Computed values

crystal; system; functional; remark; result
elementary step AlH(CH3)2Cl* → AlH(CH3)Cl* + CH3* on NiAl(110) with mixed Al/Ni termination; -; harmonic transition-state theory on r2SCAN+rVV10//rev-vdW-DF2; "the same calculation in rev-vdW-DF2 missed its lab check on barriers; an earlier saddle may be higher"; "log10 of the forward rate coefficient in s⁻¹ at 200 °C 8.9; log10 of the forward rate coefficient in s⁻¹ at 300 °C 9.3; log10 of the forward rate coefficient in s⁻¹ at 400 °C 9.7; log10(k_rev/s⁻¹) at 300 °C, per site at unit coverages 1.9"
dissociation of Al(CH3CH(CH2)CH3)Cl* into Al(CH3CH(CH2)CH3)* and Cl* on Al/Co-terminated CoAl(110); -; harmonic transition-state theory on RPBE//rev-vdW-DF2; -; "log10 of the forward rate coefficient in s⁻¹ at 200 °C 10.4; log10 of the forward rate coefficient in s⁻¹ at 300 °C 10.7; log10 of the forward rate coefficient in s⁻¹ at 400 °C 11.0; log10(k_rev/s⁻¹) at 300 °C, per site at unit coverages 8.9"
*N2H4 → *NH2NH + *H on Ir(111) predosed with fluorine to 13.6 atoms nm⁻²; slab area 1.03 × 10⁻¹⁴ cm² per cell; harmonic transition-state theory on rev-vdW-DF2; this method missed its lab check on clean surfaces' barriers; "log10 of the forward rate coefficient in s⁻¹ at 200 °C -9.6; log10 of the forward rate coefficient in s⁻¹ at 300 °C -5.5; log10 of the forward rate coefficient in s⁻¹ at 400 °C -2.7; log10(k_rev/s⁻¹) at 300 °C, per site at unit coverages 3.0"
decomposition of chemisorbed or physisorbed CHCCH to surface-bound CHCC and H on Co/Si-terminated CoSi2(110); -; harmonic transition-state theory on r2SCAN+rVV10//rev-vdW-DF2; the same calculation in rev-vdW-DF2 missed its lab check on barriers; "log10 of the forward rate coefficient in s⁻¹ at 200 °C 6.6; log10 of the forward rate coefficient in s⁻¹ at 300 °C 7.8; log10 of the forward rate coefficient in s⁻¹ at 400 °C 8.7; log10(k_rev/s⁻¹) at 300 °C, per site at unit coverages 6.1"
the reaction AlH2(N(CH3)3)* → AlH(N(CH3)3)* + H* on Al-terminated RuAl(100); -; harmonic transition-state theory on optB88-vdW//rev-vdW-DF2; the same calculation in rev-vdW-DF2 missed its lab check on barriers; "log10 of the forward rate coefficient in s⁻¹ at 200 °C 4.3; log10 of the forward rate coefficient in s⁻¹ at 300 °C 5.9; log10 of the forward rate coefficient in s⁻¹ at 400 °C 7.1; log10(k_rev/s⁻¹) at 300 °C, per site at unit coverages 10.4"
the reaction cyclo[C(CH(CH3)2)CHCHC(CH2)CHCH]* + O* → cyclo[C(C(CH3)2)CHCHC(CH2)CHCH]* + OH* on Ru(0001); -; harmonic transition-state theory on RPBE//rev-vdW-DF2; -; "log₁₀(k_1/s⁻¹), forward step, per site with θ = 1 for each adsorbed reactant, T = 200 °C -3.1; log₁₀(k_1/s⁻¹), forward step, per site with θ = 1 for each adsorbed reactant, T = 300 °C -0.2; log₁₀(k_1/s⁻¹), forward step, per site with θ = 1 for each adsorbed reactant, T = 400 °C 1.8; log10(k_rev/s⁻¹) at 300 °C, per site at unit coverages 6.7"
MoO2Br2* dissociation to MoOBr2* + O* on CH3/Mo(110) with 7.1 CH3 species/nm²; slab area 1.12 × 10⁻¹⁴ cm² per cell; harmonic transition-state theory on rev-vdW-DF2; "this method missed its lab check on clean surfaces' barriers; may be too fast, as any rise to the separated fragments isn't counted"; "log10 of the forward rate coefficient in s⁻¹ at 200 °C 3.2; log10 of the forward rate coefficient in s⁻¹ at 300 °C 4.9; log10 of the forward rate coefficient in s⁻¹ at 400 °C 6.1; log10 of the unblocked reaction probability per gas-surface encounter at 300 °C (no blocking by the layer) 0.0"
Nb(CH3O)2(a) → Nb(CH3O)(a) + CH3O(a) at the Si-terminated NbSi2(10-12) surface; -; harmonic transition-state theory on optB88-vdW//rev-vdW-DF2; "the same calculation in rev-vdW-DF2 missed its lab check on barriers; the saddle has no imaginary mode on a rigid slab"; "log10 of the forward rate coefficient in s⁻¹ at 200 °C 11.6; log10 of the forward rate coefficient in s⁻¹ at 300 °C 11.8; log10 of the forward rate coefficient in s⁻¹ at 400 °C 12.0; log10(k_rev/s⁻¹) at 300 °C, per site at unit coverages 9.1"
the reaction HCHO* → HCO* + H* on Ni-terminated δ-Ni2Si(100) (axes b < a < c); -; harmonic transition-state theory on r2SCAN+rVV10//rev-vdW-DF2; the same calculation in rev-vdW-DF2 missed its lab check on barriers; "log10 of the forward rate coefficient in s⁻¹ at 200 °C 11.3; log10 of the forward rate coefficient in s⁻¹ at 300 °C 11.6; log10 of the forward rate coefficient in s⁻¹ at 400 °C 11.8; log10(k_rev/s⁻¹) at 300 °C, per site at unit coverages 9.3; reactive sticking coefficient at 300 °C (log10) 0.0"
reaction CH3NH* → CH3* + NH* on Si/Ti-terminated C54-TiSi2(131) (axes a < b < c); -; harmonic transition-state theory on r2SCAN+rVV10//rev-vdW-DF2; the same calculation in rev-vdW-DF2 missed its lab check on barriers; "log10 of the forward rate coefficient in s⁻¹ at 200 °C 0.7; log10 of the forward rate coefficient in s⁻¹ at 300 °C 2.9; log10 of the forward rate coefficient in s⁻¹ at 400 °C 4.4; log10(k_rev/s⁻¹) at 300 °C, per site at unit coverages -7.0"
H atom transfer from adsorbed CHNH to the Al-terminated θ-CuAl2(001) surface, leaving HCN*; -; harmonic transition-state theory on optB88-vdW//rev-vdW-DF2; the same calculation in rev-vdW-DF2 missed its lab check on barriers; "log10 of the forward rate coefficient in s⁻¹ at 200 °C -2.0; log10 of the forward rate coefficient in s⁻¹ at 300 °C 0.7; log10 of the forward rate coefficient in s⁻¹ at 400 °C 2.5"
the reaction Al(N(CH3)2)3Cl* → Al(N(CH3)2)3* + Cl* on Al/Ir-terminated IrAl(110); -; harmonic transition-state theory on optB88-vdW//rev-vdW-DF2; the same calculation in rev-vdW-DF2 missed its lab check on barriers; "log10 of the forward rate coefficient in s⁻¹ at 200 °C 0.0; log10 of the forward rate coefficient in s⁻¹ at 300 °C 2.4; log10 of the forward rate coefficient in s⁻¹ at 400 °C 4.0; log10(k_rev/s⁻¹) at 300 °C, per site at unit coverages -1.1"
the reaction Mo(NH2)Br* → Mo(HBr)(NH)* on Mo/N-terminated β-Mo2N(001); -; harmonic transition-state theory on optB88-vdW//rev-vdW-DF2; "the same calculation in rev-vdW-DF2 missed its lab check on barriers; the program warned about an electronic state; only an estimate, as no saddle converged"; "log10 of the forward rate coefficient in s⁻¹ at 200 °C -13.7; log10 of the forward rate coefficient in s⁻¹ at 300 °C -8.7; log10 of the forward rate coefficient in s⁻¹ at 400 °C -5.2"
the reaction Ti(NH)Br3* → TiNBr3* + H* on N/Ti-terminated TiN(100); -; harmonic transition-state theory on rev-vdW-DF2; this method missed its lab check on barriers; "log10 of the forward rate coefficient in s⁻¹ at 200 °C -2.7; log10 of the forward rate coefficient in s⁻¹ at 300 °C 0.0; log10 of the forward rate coefficient in s⁻¹ at 400 °C 1.8; log10(k_rev/s⁻¹) at 300 °C, per site at unit coverages 8.1"
reaction Ni(iPr-dad)* → Ni* + iPr-dad* on Si-terminated NiSi2(111); iPr-dad: 1,4-diisopropyl-1,4-diazabutadiene; harmonic transition-state theory on r2SCAN+rVV10//rev-vdW-DF2; "the same calculation in rev-vdW-DF2 missed its lab check on barriers; the saddle has no imaginary mode on a rigid slab; the barrier may be too low, as DFT didn't follow the whole path"; "log10 of the forward rate coefficient in s⁻¹ at 200 °C 4.5; log10 of the forward rate coefficient in s⁻¹ at 300 °C 5.9; log10 of the forward rate coefficient in s⁻¹ at 400 °C 6.9; log10(k_rev/s⁻¹) at 300 °C, per site at unit coverages 2.6"
the reaction TaNBr* → TaBr* + N* on N-terminated ε-TaN(10-11); -; harmonic transition-state theory on optB88-vdW//rev-vdW-DF2; "the same calculation in rev-vdW-DF2 missed its lab check on barriers; the saddle has no imaginary mode on a rigid slab"; "log10 of the forward rate coefficient in s⁻¹ at 200 °C -1.0; log10 of the forward rate coefficient in s⁻¹ at 300 °C 1.4; log10 of the forward rate coefficient in s⁻¹ at 400 °C 3.2; log10(k_rev/s⁻¹) at 300 °C, per site at unit coverages 8.9"